First-principles data

Q: What does r²SCAN give for K4CaUSi4O14 in P-4n2?
A: The calculated least direct gap with spin-orbit coupling is 2.28 eV.

Q: What does r²SCAN+rVV10 give for Hg3PaSe2F6 in C2/m?
A: The hole mass (at 27° from the normal to the ab plane) is 3.9 m_e, the hole mass (along b) is 4.4 m_e and the hole mass (at 13° from [10−1]) is 10 m_e.